Crystal & Case & Method & Remark & Relative energy of the final state (zero: separated neutral site and H2 gas molecule) [eV] \\
\hline
near-interface oxygen vacancy in the a-Al2O3/ZnO(11-20) stack & 1.7 Å into the amorphous Al2O3 from interface 1, total charge 0, reaction: the O vacancy + H2 → 2 H on its cations & r²SCAN & one path at one site in one model; the products have a lower arrangement; not checked against measurements & -0.22 \\